Computed values

Mo2SSe3, sheet by MS2 (remark: doubtful) → IP 5.8 eV
CaI8Pb3, sheet by PBE → IP 6.5 eV
Bi2InSbSe6, sheet by r2SCAN+D3(BJ) (remark: doubtful) → IP 5.7 eV
Sn2SSe3, sheet by PBE (remark: doubtful) → IP 6.0 eV
Br6Mg2Sn, sheet, +3% equibiaxial in-plane strain by LDA → IP 6.9 eV
GaIn5Se6, sheet, -1.5% equibiaxial in-plane strain by PBE0@PBE (remark: doubtful) → IP 6.8 eV
S2Zr, sheet, lattice fixed to that of ZrSe2 by HSEsol → IP 7.2 eV
MoO2, sheet by RPBE → IP 6.6 eV
AlSe, sheet, +1.5% uniaxial strain along the shortest lattice vector, other dimensions fixed by PBEsol+D3(BJ) → IP 5.1 eV
MgO, sheet by PBE → IP 4.5 eV
Sc2Te3, sheet by r2SCAN → IP 5.7 eV
In4SSe3, sheet, +2% equibiaxial in-plane strain by PBE (remark: doubtful) → IP 5.9 eV
BiGeSbTe4, sheet by PBEsol (remark: doubtful) → IP 5.1 eV
O4WZn, sheet by PBEsol → IP 7.6 eV
SSeTi, sheet by PBEsol (remark: doubtful) → IP 6.2 eV
MoSe2, sheet, +1% uniaxial strain along a shortest lattice vector, other dimensions held by HSE03 → IP 5.7 eV
InS, sheet by HSE06+D3(BJ)-ATM → IP 7.0 eV
HfSSe3Sn, sheet, +3% equibiaxial in-plane strain by r2SCAN (remark: doubtful) → IP 6.5 eV
W2MoS6, sheet, +1.2% uniaxial strain along a shortest lattice vector by PBEsol → IP 5.8 eV
Sb2SeTe2, sheet, +2.4% equibiaxial in-plane strain by r2SCAN → IP 5.3 eV
Ge4NH4Cl, sheet by PBEsol (remark: doubtful) → IP 4.6 eV
BiSb3Te6, sheet by PW91 → IP 5.1 eV
OPb, sheet by r2SCAN → IP 5.0 eV
AgBiCl4, sheet, uniaxial strain of +4% parallel to the shortest primitive vector by PBE → IP 6.6 eV